First-principles data

Calculations on Ca2Rh2Sb (C2/c) with DFT (r2SCAN) yield a ΔH_f of -0.77 eV/atom. With hybrid DFT (HSE06), we obtain for Zr8Mo4O15(O2)(PO4)8 (P1, no. 1) a ΔH_f of -2.71 eV/atom. With DFT (r2SCAN), we obtain for Co2Pd2Pt (I4/mmm, no. 139) a ΔH_f of -0.07 eV/atom. Calculations on Tl3La2Cl15 (R32, no. 155) with r2SCAN+rVV10 yield a ΔH_f of -1.57 eV/atom. Calculations on InHf2NbO8 (P1, no. 1) with DFT (r2SCAN) yield a ΔH_f of -3.12 eV/atom. With r2SCAN+rVV10, we obtain for AgMnF3 (Pnma, no. 62) a ΔH_f of -2.22 eV/atom. With r2SCANh, we obtain for ordered K0.75Li0.25NO3 (R3m, no. 160) (no spin) a ΔH_f of -0.99 eV/atom. With r2SCAN+rVV10, we obtain for HgAl2PoTe3 (Cm, no. 8) a ΔH_f of -0.35 eV/atom. With DFT (PBE), we obtain for Ti3Si (Pm-3n) a ΔH_f of -0.45 eV/atom. With DFT (r2SCAN), we obtain for KAg3F4 (Pm-3m, no. 221) a ΔH_f of -1.57 eV/atom. With DFT (r2SCAN), we obtain for NaHSe (sodium hydrogen selenide) (P3112, no. 151) a ΔH_f of -0.70 eV/atom. Experimentally, NaHSe (II, R-3m) has a formation enthalpy of -116.3 kJ/mol. With DFT (PBE), we obtain for TlTeS2 (C2/m, no. 12) a ΔH_f of -0.12 eV/atom. With DFT (r2SCAN), we obtain for BaMg (Pm-3m) a ΔH_f of -0.05 eV/atom. With r2SCAN+rVV10, we obtain for BaNiSi (P4/nmm) a ΔH_f of -0.52 eV/atom. With hybrid DFT (HSE06), we obtain for W3N5H3 (R3m, no. 160) a ΔH_f of -0.38 eV/atom. Calculations on Rb2O (rubidium oxide) (Cmcm, no. 63) with DFT (r2SCAN) yield a ΔH_f of -0.94 eV/atom. As measured, Rb2O (antifluorite, Fm-3m) has a formation enthalpy of -330 kJ/mol (298 K). Calculations on ZrNCl (zirconium nitride chloride) (R-3m, no. 166) with r2SCAN+rVV10 yield a ΔH_f of -2.19 eV/atom. Calculations on Os2ZrSn (Fm-3m, no. 225) with DFT (r2SCAN) yield a ΔH_f of -0.28 eV/atom. With r2SCAN+U, we obtain for Li2CrO3 (P-1, no. 2) a ΔH_f of -2.21 eV/atom. Calculations on Li2Mg5Ni3O10 (P-1) with DFT (r2SCAN) yield a ΔH_f of -2.20 eV/atom. With r2SCAN+rVV10, we obtain for AgBiTeBr2 (Cmcm) a ΔH_f of -0.47 eV/atom. With r2SCAN+rVV10, we obtain for ClOF3 (chlorine trifluoride oxide) (I-4, no. 82) a ΔH_f of -0.58 eV/atom. Calculations on BaSb2 (P21/m, no. 11) with DFT (r2SCAN) yield a ΔH_f of -0.90 eV/atom. With DFT (r2SCAN), we obtain for Ho5In3 (Pbam, no. 55) (no spin) a ΔH_f of -0.49 eV/atom. With r2SCAN+rVV10, we obtain for CsNaIn2Te4 (I422) a ΔH_f of -0.79 eV/atom. With DFT (PBE), we obtain for Lu2Y2Hf3O12 (P-1) a ΔH_f of -3.53 eV/atom. With DFT (PBE), we obtain for AuIrF8 (P21) a ΔH_f of -1.31 eV/atom. Calculations on chalcopyrite CaGeN2 with hybrid DFT (HSE06) yield a ΔH_f of -0.66 eV/atom. Calculations on Li6Fe3O10 (C2, no. 5) with r2SCAN+U yield a ΔH_f of -1.69 eV/atom. With r2SCAN+U, we obtain for Rb2NiPdF6 (P4/mmm, no. 123) a ΔH_f of -2.39 eV/atom. Calculations on ordered Ta1.25Nb1.75ReOs (Pmmm, no. 47) with DFT (r2SCAN) yield a ΔH_f of -0.38 eV/atom. Calculations on LiRhTiO4 (Imma, no. 74) with DFT-LDA yield a ΔH_f of -2.34 eV/atom.